DFT-r2SCAN gives Cd$_{2}$HgSTe$_{2}$ [Imm2, no. 44] an electron band mass of 0.06 m_0.
DFT-PBE predicts that the aluminum indium gallium phosphide Al$_{2}$InGa$_{3}$P$_{6}$ [Cm, no. 8] (remark: doubtful) has an electron band mass of 0.24 m_0.
GLLB-SC gives HfSnS4 [Imma] an electron band mass of 0.24 m_0.
DFT-r2SCAN predicts that KH$_{2}$P [P2$_{1}$/m, no. 11] has an electron band mass of 0.67 m_0.
DFT-PBE predicts that the strontium calcium osmium hydride SrCaOsH$_{6}$ [F$\bar{4}$3m, no. 216] has an electron band mass of 0.75 m_0.
DFT-PBEsol predicts that ordered InAl$_{0.5}$Ga$_{0.5}$O$_{3}$ [Cm, no. 8] has an electron band mass of 0.22 m_0.
PBE+D3(BJ) predicts that ordered Al$_{0.25}$Ga$_{0.75}$Te$_{0.5}$Se$_{0.25}$S$_{0.25}$ [P3m1, no. 156] has an electron band mass of 0.16 m_0.
PBE+D3(BJ) gives a two-dimensional crystal of hafnium zirconium tin sulfide HfZr$_{2}$SnS$_{8}$ [Cm, no. 8] (2 layers) (remark: doubtful: differences from other cells or methods may come from unequal k-meshes, smearings or other settings) an electron band mass of 0.39 m_0.